{"formula": "rhombohedral La2PbSnO6", "sg": "R-3, rhombohedral", "xc": "SevenNet-l3i5 (machine-learned potential)", "remark": "without LO-TO splitting", "highest optical phonon frequency at Γ [cm-1]": 565}
{"formula": "θ-CuGa2", "sg": "P4/mmm", "case": "-0.75% biaxial strain in the (001) plane", "xc": "GGA-PBEsol", "minimum optical phonon frequency ω_min at the Γ point (imaginary modes negative) [cm-1]": 69.66}